clean C54-TiSi2(001), surface Ti atom (bonded to H and 8 Si, and to P of the adsorbate; level with the adsorbate-free surface's top heavy atom) beside reacted PH3 (split into PH2 (on Si and Ti) and H (on Si and Ti)), adsorbed at a surface density of 0.64 × 10¹⁴ per cm²
functional: RPBE ΔSCF on r2SCAN+rVV10 geometries
remark: its lab check passed, but had no case like this; the thin slab distorts; the surface is metastable, as it has a lower form; other products may be lower
ΔEB(Ti 2p3/2) relative to the substrate line: 0.46 eV

bare TiN(100), surface Ti atom (bonded to 5 N, and to 2 N of the adsorbate; 0.2 Å above the adsorbate-free surface's top heavy atom) beside intact adsorbed N2O, coverage 0.86 per nm²
functional: PBEsol ΔSCF on r2SCAN+rVV10 geometries
remark: its lab check passed, but had no case like this; at best metastable, as a reacted form is lower
ΔEB(Ti 2p3/2) relative to the substrate line: 0.23 eV

hydroxylated (001) face of anatase-phase TiO2 bearing 4.7 terminal OH groups per square nanometer, Ti atom (in Cl2HOTi; bonded to O and 2 Cl, and to 2 O of the surface) of the adsorbed product of the step O-TiCl3* + H2O → O-TiCl2(OH)* + HCl (earlier: TiCl4 binds at O-H and loses Cl as HCl), adsorbed at a surface density of 0.78 × 10¹⁴ per cm²
functional: PBEsol ΔSCF on r2SCAN+rVV10 geometries
remark: its lab check passed, but had no case like this; the real surface's full reconstruction is left out; the product may have lower forms; less sure, as electrons probably drifted into a level that the hole pulls down; less sure for a transition metal in a compound
ΔEB(Ti 2p3/2) relative to the substrate line: 0.01 eV